Calculated properties

Task: estimate the r2SCAN meta-GGA result for Tl2CdTiO4 in I-4.
Answer: onset of strong absorption (10 per μm) 2.884 eV, reflectance at 589 nm 18.04 %, refractive index at 589 nm 2.476, extinction coefficient at 589 nm 0.000, refractive index at 193 nm 2.197 and extinction coefficient at 193 nm 1.405

Q: What does HLE17 give for RhAsS in P2_13?
A: The onset of strong absorption (10 per μm) is 1.607 eV, the reflectance at 589 nm is 53.79 %, the refractive index at 589 nm is 4.820, the extinction coefficient at 589 nm is 2.802, the refractive index at 193 nm is 1.185 and the extinction coefficient at 193 nm is 2.125.

Q: What does r2SCAN meta-GGA give for AgLiCdSiSe4 in I-4?
A: The onset of strong absorption (10 per μm) is 2.791 eV, the reflectance at 589 nm is 22.23 %, the refractive index at 589 nm is 2.776, the extinction coefficient at 589 nm is 0.139, the refractive index at 193 nm is 2.304 and the extinction coefficient at 193 nm is 1.489.

Task: estimate the LAK result for B2CS in I-42d.
Answer: onset of strong absorption (10 per μm) 4.524 eV, reflectance at 589 nm 21.71 %, refractive index at 589 nm 2.745, extinction coefficient at 589 nm 0.000, refractive index at 193 nm 4.180 and extinction coefficient at 193 nm 1.068

Task: estimate the r2SCAN meta-GGA result for BiGa2AlN4 in Ama2.
Answer: onset of strong absorption (10 per μm) 1.901 eV, reflectance at 589 nm 34.88 %, refractive index at 589 nm 3.496, extinction coefficient at 589 nm 1.123, refractive index at 193 nm 2.174 and extinction coefficient at 193 nm 1.835

Q: What does DD-r²SCANH give for hafnium germanate (HfGeO4) in P4/nbm?
A: The onset of strong absorption (10 per μm) is 6.674 eV, the reflectance at 589 nm is 10.67 %, the refractive index at 589 nm is 1.970, the extinction coefficient at 589 nm is 0.000, the refractive index at 193 nm is 2.370 and the extinction coefficient at 193 nm is 0.001.

Q: What does HSE06 hybrid DFT give for Ti2Pt2AlSb in I-42d?
A: The onset of strong absorption (10 per μm) is 2.104 eV, the reflectance at 589 nm is 46.67 %, the refractive index at 589 nm is 5.269, the extinction coefficient at 589 nm is 0.467, the refractive index at 193 nm is 2.437 and the extinction coefficient at 193 nm is 2.637.

Task: estimate the GW (G₀W₀@PBEsol) result for AlB3N2P2 in Cm.
Answer: onset of strong absorption (10 per μm) 3.309 eV, reflectance at 589 nm 21.05 %, refractive index at 589 nm 2.696, extinction coefficient at 589 nm 0.000, refractive index at 193 nm 2.567 and extinction coefficient at 193 nm 1.327

Task: estimate the HSE06 hybrid DFT result for lutetium tungstate (Lu2W3O12) in C2/c.
Answer: onset of strong absorption (10 per μm) 5.439 eV, reflectance at 589 nm 12.62 %, refractive index at 589 nm 2.102, extinction coefficient at 589 nm 0.000, refractive index at 193 nm 2.644 and extinction coefficient at 193 nm 1.067

Task: estimate the DFT (PBEsol) result for Ca9TeSe2C9 in P-62m.
Answer: onset of strong absorption (10 per μm) 1.928 eV, reflectance at 589 nm 29.88 %, refractive index at 589 nm 3.154, extinction coefficient at 589 nm 0.858, refractive index at 193 nm 1.975 and extinction coefficient at 193 nm 1.687

Task: estimate the HSE06 hybrid DFT result for Ba4Sr4Cu3AgSb4 in P-43m.
Answer: onset of strong absorption (10 per μm) 0.958 eV, reflectance at 589 nm 35.03 %, refractive index at 589 nm 2.928, extinction coefficient at 589 nm 1.612, refractive index at 193 nm 0.863 and extinction coefficient at 193 nm 1.655

Q: What does DFT (PBEsol) give for NaCuTiF6 in P312?
A: The onset of strong absorption (10 per μm) is 0.929 eV, the reflectance at 589 nm is 1.247 %, the refractive index at 589 nm is 1.251, the extinction coefficient at 589 nm is 0.000 and the refractive index at 193 nm is 1.317.